DFT results

bare W(110) vs. amorphous Si3N4 (4.3 nm⁻² NH2, 4.3 nm⁻² NH), initial uptake of tetrakis(dimethylamido)hafnium after the inhibitor butanal (100 Pa; a layer with a one-molecule gap in each cell wherever it stays), precursor pressure of 10 Pa by transition-state theory on optB88-vdW//r2SCAN+rVV10 (no better than guessing on published processes) (remark: r2SCAN+rVV10 missed its lab check on sticking probabilities; first steps on ideal surfaces, not a film's selectivity; one patch of a glass that a learned potential made; the limits are for a further step that takes 1 s or no time; the slab has a lower form; this approach missed its lab check on selectivity; uptake on W(110) may be too high) -> lower limit of log10 of the uptake rate on W(110) over that on Si3N4 (150 °C) -4.6, lower limit of log10 of the uptake rate on W(110) over that on Si3N4 (250 °C) -4.1, lower limit of log10 of the uptake rate on W(110) over that on Si3N4 (350 °C) -3.5, upper limit of log10 of the uptake rate on W(110) over that on Si3N4 (150 °C) -2.3, upper limit of log10 of the uptake rate on W(110) over that on Si3N4 (250 °C) -2.3, upper limit of log10 of the uptake rate on W(110) over that on Si3N4 (350 °C) -2.0